ordered Mg₀.₅Zn₀.₅Se in P4̄m2, iron replacing magnesium (Fe_{Mg}), 25% Fe doping by RPBE => total magnetic moment per cell 4 Bohr magnetons, maximum spin magnetic moment on a single atom 3.217 Bohr magnetons
Bi₂O₂Se (bismuth oxyselenide) in I4/mmm, antimony replacing selenium (Sb_{Se}), 1 of 5 replaced by mBJ (remark: doubtful) => total magnetic moment per cell 1 Bohr magnetons, maximum spin magnetic moment on a single atom 0.241 Bohr magnetons
ordered SnS₁.₅Se₀.₅ in P3m1, arsenic replacing sulfur (As_{S}) (site 3 of 3), 1 of 12 replaced by r2SCAN+D3(BJ) (remark: doubtful: the moment doesn't fit the electron count, so bands are partly filled on this k-mesh) => total magnetic moment per cell 0.854 Bohr magnetons, maximum spin magnetic moment on a single atom 0.185 Bohr magnetons
InGa₄AlP₆ in P3m1, iron replacing gallium (Fe_{Ga}) (site 1 of 4), 1 of 12 replaced by LDA (remark: doubtful: the moment doesn't fit the electron count, so bands are partly filled on this k-mesh) => total magnetic moment per cell 4 Bohr magnetons, maximum spin magnetic moment on a single atom 2.860 Bohr magnetons
Y₂PF₃ in Cmmm, neutral fluorine vacancy (V_{F}) (site 1 of 2), periodic cell with 24 atoms by vdW-DF2 (remark: doubtful) => total magnetic moment per cell 0.001 Bohr magnetons, maximum spin magnetic moment on a single atom 0.000 Bohr magnetons
monoclinic GaAlO₃, nitrogen replacing oxygen (N_{O}) (next to 3 Al and 1 Ga), 16.7% N doping by LDA (remark: doubtful: the moment doesn't fit the electron count, so bands are partly filled on this k-mesh) => total magnetic moment per cell 0.835 Bohr magnetons, maximum spin magnetic moment on a single atom 0.198 Bohr magnetons
Al₄PAs₂Sb in Pmm2, sulfur replacing phosphorus (S_{P}), 1 of 4 replaced by GGA-PBE (remark: doubtful) => total magnetic moment per cell 0.317 Bohr magnetons, maximum spin magnetic moment on a single atom 0.056 Bohr magnetons
B₂PAs in P4̄m2, neutral interstitial hydrogen (Hᵢ), periodic cell with 32 atoms by SCAN => total magnetic moment per cell 1 Bohr magnetons, maximum spin magnetic moment on a single atom 0.260 Bohr magnetons